Computed values

compound	space group	system	method	result	lab value
rhombohedral LiGdPdPb6	R3m	-	r2SCAN	mass density 9.62 g/cm3; energy relative to the most stable decomposition products 166 meV per atom; cohesive energy (E_coh) 3.12 eV/atom; D(EF) 0.58 per eV per atom	-
tetragonal CsYb2I4Cl	I4/mcm	-	r2SCAN+rVV10	mass density 5.91 g/cm3; cohesive energy (E_coh) 3.42 eV/atom	-
rhombohedral LiErS2	R-3m	-	r2SCAN	mass density 4.97 g/cm3; energy relative to the most stable decomposition products -66 meV per atom	-
B1 titanium carbide	-	-	r2SCAN+rVV10	mass density 4.93 g/cm3; energy relative to the most stable decomposition products -53 meV per atom; cohesive energy (E_coh) 7.33 eV/atom; D(EF) 0.12 per eV per atom	density = 4.9 g/cm³ (fibre), cohesive energy = 328 kcal/mol
orthorhombic Pb2SnF6	Imm2	-	PBE	mass density 6.66 g/cm3; energy relative to the most stable decomposition products 26 meV per atom; cohesive energy (E_coh) 4.09 eV/atom	-
rhombohedral BiUO4	R-3m	-	r2SCAN+U	mass density 10.36 g/cm3; energy relative to the most stable decomposition products -14 meV per atom	-
VW8P	Imm2	no spin	r2SCAN	mass density 16.76 g/cm3; cohesive energy (E_coh) 7.33 eV/atom; D(EF) 0.37 per eV per atom	-
trigonal beryllium carbonate (BeCO3)	P3121	-	PBE	mass density 2.54 g/cm3; energy relative to the most stable decomposition products 22 meV per atom; cohesive energy (E_coh) 6.08 eV/atom	-